{"formula": "tetragonal NiCuAl2", "sg": "P4/mmm", "case": "biaxially strained by -1% in the (001) plane", "xc": "WC", "density of states N(E) averaged over approximately EF ± 0.2 eV [states/eV per atom]": 0.227, "mean Fermi speed [10⁵ m/s]": 8.975}
{"formula": "orthorhombic InGa4AlP6", "sg": "Pmm2", "case": "+3% [001] uniaxial strain, lateral dimensions fixed", "xc": "HSE06", "computed band gap [eV]": 2.18}
{"formula": "orthorhombic BaSeBr", "sg": "Immm", "xc": "MS1", "electron effective mass [m0]": 0.57}
{"formula": "Cs2InSb", "sg": "P21/m", "case": "+1% uniaxial strain along [010], other dimensions held", "xc": "HSE06", "computed band gap [eV]": 0.78}